{"compound": "Al2HgS4", "space_group": "I-4, tetragonal", "system": "neutral V(Al) center (site 1 of 2), calculated in a cell of 35 atoms", "method": "HSE12s", "computed widest gap near the Fermi level [eV]": 1.489, "computed gap between filled and empty levels [eV]": 0.227, "net spin moment of the cell [μB]": 1, "largest spin moment on one atom [μB]": 0.546}
{"compound": "Bi2FeF8 (100)", "space_group": "C2/m, monoclinic", "system": "9.3 Å thick film", "method": "HISS", "largest spin moment on one atom [μB]": 3.427}
{"compound": "AuPd2Ca3 (110)", "space_group": "P4/mmm, tetragonal", "system": "7.4 Å thick film", "method": "DFT-PBEsol", "surface energy [J/m²]": 0.78}
{"compound": "Ga3AuSc4", "space_group": "P4/mmm, tetragonal", "system": "Li(Au) center, site fraction 1/4", "method": "r2SCAN+SOC", "density of states within about 0.4 eV of the Fermi level [states/eV per atom]": 0.559}